- TiSi$_{3}$O$_{8}$ (#160), shear strain of +3.38% between the [0001] and [1$\bar{1}$00] directions: LDA mean distance to the nearest neighbour 1.622 Å, shortest distance from Si to its first shell of neighbours 1.598 Å, longest distance from Si to its first shell of neighbours 1.628 Å
- TaSiGe$_{2}$ (#115): PET-OMat-S (machine-learned potential) (remark: doubtful: it relaxed to a cell whose proportions differ from the given one's by over 8%) lowest optical phonon at the zone centre (negative if imaginary) 43.22 cm⁻¹
- Y$_{2}$AsPO$_{8}$ (#119): LAK calculated band gap 5.2 eV
- WHfTe$_{4}$, two-dimensional (2D) nanosheet: PBE formation energy -0.3 eV/atom